Simulation summary

We ran DFT-HSE06 on the Va_La–N_O complex in hexagonal La2O3 (charge +1, spin 1/2, on the O site with 4 La at a mean 2.39 Å, about C1 symmetry, nucleus: La with 7 O at 2.35 to 2.61 Å and 1 N at 2.96 Å, 2.96 Å from the atom with the most spin) (remark: the isotropic part lacks core polarization) and found that its isotropic hyperfine constant a_iso of ¹³⁹La is 25.4 MHz and its ¹³⁹La dipolar hyperfine term A_dip (A∥ = A_iso + 2A_dip) is 1.71 MHz.